crystal & system & theory & remark & result & experiment \\
\hline
NaCl-type ZnO with Cd substituting 8.33% of the cations & fully relaxed Zn44Cd4O48 supercell, one special quasi-random structure & DFT (LDA) & not checked against measurements & lattice constant a 4.253 Å & - \\
rock-salt phase of GaN containing 8.33 at.% Mg (cation basis) and 8.33 at.% O (anion basis) & fully relaxed Ga44Mg4N44O4 supercell, one special quasi-random structure & r2SCAN+rVV10 & not checked against measurements & lattice constant a 4.216 Å & - \\
sphalerite-type AlN with Mg and Mo occupying 12.5% and 4.17% of the cation sublattice, respectively & fully relaxed Al40Mg6Mo2N48 supercell, one special quasi-random structure & r2SCAN+rVV10 & not checked against measurements & lattice constant a 4.424 Å & - \\
AlN with 41.7% cation-site Sc doping in the layered-hexagonal (h-BN-type) phase, layers held planar & Al28Sc20N48 SQS supercell, one configuration, coherent with wurtzite (0001) at +1% biaxial strain & DFT (r2SCAN) & not checked against measurements & lattice constant a 3.340 Å; lattice constant c 4.464 Å & - \\
wurtzite ZnO with Li on 25% of the cation sites and Ga on 25% of the cation sites & stress-free, one quasi-random Zn24Li12Ga12O48 cell & DFT (r2SCAN) & not checked against measurements & lattice constant a 3.198 Å; lattice constant c 5.117 Å & - \\
perovskite-type SrTiO3 in which zirconium replaces 1 of the titanium atoms in 4 formula units & P1 phase, (001) film, biaxial strain of +1%, a ≤ b in pseudocubic notation & DFT-PBEsol & not checked against measurements; for one orientation of the dopants & lattice constant a 3.987 Å; lattice constant b 3.987 Å; lattice constant c 3.930 Å; volume per formula unit 62.47 Å³; mean bond angle at the anions that join octahedra 164.5 degrees; largest deviation of a cell angle from 90° 0.1 degrees & - \\
MgO in the rock-salt structure with Be occupying 2 of the 16 Mg sites in the cell & one special quasirandom structure, (001) film biaxially strained by -2%, space group P1, pseudocubic a ≤ b & DFT-PBEsol & not checked against measurements & lattice constant a 4.101 Å; lattice constant b 4.115 Å; lattice constant c 4.241 Å; volume per formula unit 17.89 Å³; largest deviation of a cell angle from 90° 0.5 degrees & - \\
rutile TiO2 & (101) film strained 50% of the way to the lattice of RhO2, space group P21/c, the ideal rutile cell's axes & DFT (LDA) & not checked against measurements & lattice constant a 4.562 Å; lattice constant b 4.490 Å; lattice constant c 2.925 Å; volume per formula unit 29.96 Å³; largest deviation of a cell angle from 90° 0.6 degrees & - \\
layered hexagonal (held flat) AlN with Sc on 25% of the cation sites & clamped to the wurtzite phase's (0001) plane at +3% biaxial strain, one quasi-random Al36Sc12N48 cell & DFT (r2SCAN) & not checked against measurements & lattice constant a 3.320 Å; lattice constant c 4.346 Å & - \\
anatase-phase TiO2 & (001) film, 0% epitaxial strain, I41/amd phase, ideal anatase axes, a ≤ b & DFT-PBEsol & not checked against measurements & lattice constant a 3.770 Å; lattice constant b 3.770 Å; lattice constant c 9.553 Å; volume per formula unit 33.94 Å³ & - \\
w-AlN:La with La at 33.3% of cation sites & (0001) growth plane, +1% biaxial strain, disorder represented by a single quasi-random Al32La16N48 supercell & r2SCAN+rVV10 & not checked against measurements & lattice constant a 3.411 Å; lattice constant c 5.355 Å & - \\
sphalerite-structure Al0.83Sc0.17N:Gd (8.33 at.% of cations) & fully relaxed Al36Sc8Gd4N48 supercell, one special quasi-random structure & r2SCAN+rVV10 & not checked against measurements & lattice constant a 4.525 Å & - \\
strontium-doped HfO2 in the polar Pca2_1 phase, Sr on 3.12% of cation sites with compensating V_O on 1.56% of O sites & (001) growth plane, -1% biaxial strain, disorder represented by a single quasi-random Hf31SrO63 supercell & DFT (LDA) & not checked against measurements & lattice constant a 5.141 Å; lattice constant b 4.932 Å; lattice constant c 5.055 Å & - \\
rock-salt AlN co-doped with 8.33 at.% Ca and 8.33 at.% Ge (cation basis) & fully relaxed Al40Ca4Ge4N48 supercell, one special quasi-random structure & DFT (r2SCAN) & not checked against measurements & lattice constant a 4.130 Å & - \\
rock salt Al0.67Sc0.33N with P on 8.33% of the anion sites & fully relaxed Al32Sc16P4N44 supercell, one special quasi-random structure & DFT (r2SCAN) & not checked against measurements & lattice constant a 4.327 Å & - \\
wurtzite ZnO with Na on 8.33% of the cation sites and Al on 8.33% of the cation sites & stress-free, one quasi-random Zn40Na4Al4O48 cell & hybrid DFT (HSE06) & not checked against measurements & lattice constant a 3.261 Å; lattice constant c 5.227 Å & - \\
w-AlN:Gd with Gd at 8.33% of cation sites & (0001) growth plane, +1% biaxial strain, disorder represented by a single quasi-random Al44Gd4N48 supercell & DFT (r2SCAN) & not checked against measurements & lattice constant a 3.204 Å; lattice constant c 5.009 Å & - \\
La–Al co-doped polar o-phase ZrO2 (Pca2_1) with La on 6.25% and Al on 6.25% of cation sites, compensated by vacancies on 3.12% of O sites & fully relaxed Zr28La2Al2O62 supercell, one special quasi-random structure & hybrid DFT (HSE06) & not checked against measurements; the polar phase is strongly distorted & lattice constant a 5.281 Å; lattice constant b 5.095 Å; lattice constant c 5.120 Å & - \\
Zn and Ge co-doped wurtzite GaN (16.7% and 16.7% of cation sites, respectively) & fully relaxed Ga32Zn8Ge8N48 supercell, one special quasi-random structure & r2SCAN+rVV10 & not checked against measurements & lattice constant a 3.181 Å; lattice constant c 5.183 Å & - \\
vacancy-compensated Si-doped AlN in the layered hexagonal phase, kept flat, with 6.25% Si and 2.08% vacancies per cation site & fully relaxed Al44Si3N48 supercell, one special quasi-random structure & DFT-PBEsol & not checked against measurements & lattice constant a 3.288 Å; lattice constant c 4.143 Å & - \\
zinc-blende Al0.67Sc0.33N doped with 6.25% Mg on the cation sublattice and compensated by 2.08% vacancies on the N sublattice & fully relaxed Al29Sc16Mg3N47 supercell, one special quasi-random structure & DFT (LDA) & not checked against measurements & lattice constant a 4.527 Å & - \\
ZnO with 33.3% cation-site Mg doping in the layered-hexagonal (h-BN-type) phase, layers held planar & Zn32Mg16O48 SQS supercell, one configuration, coherent with wurtzite (0001) at +1% biaxial strain & r2SCAN+rVV10 & not checked against measurements & lattice constant a 3.271 Å; lattice constant c 4.609 Å & - \\
calcium-doped ZrO2 in the polar Pca2_1 phase, Ca on 3.12% of cation sites with compensating V_O on 1.56% of O sites & (111) growth plane, -3% biaxial strain, disorder represented by a single quasi-random Zr31CaO63 supercell & DFT (r2SCAN) & not checked against measurements & lattice constant a 5.220 Å; lattice constant b 5.030 Å; lattice constant c 5.075 Å & - \\
Au (gold) & - & DFT-PBEsol & - & lattice constant a 4.0826 Å & a = 4.078 Å (fcc, 298 K) \\